| Compound | Symmetry | Case | Functional | Remark | Result |
|---|---|---|---|---|---|
| LaZn3Al | I4mm | +1.6% uniaxial strain along [110] | r²SCAN+D3(BJ) | - | density of states within about 0.2 eV of the Fermi level 0.400 states/eV per atom |
| Cd7Se3Te4 | R3m | - | bond-order (force field) | - | volume 31.1 Å³/atom |
| Zr2PbP | P63/mmc | - | LDA | doubtful: it includes the strain energy of another functional's geometry | formation energy -0.97 eV/atom |
| Cu2GeSTe2 | Imm2 | +0.75% shear strain between [100] and [010] | r2SCAN | - | computed band gap 0.00 eV |